DFT results

crystal & symmetry & method & remark & Ba2CuO2Se–Sr2CuO2Se mixing energy (P4/mmm endmembers as reference) [meV/atom] \\
\hline
BaSrCuO2Se & I4/mmm & DFT-LDA & doubtful: it includes the strain energy of another functional's geometry & 16.09 \\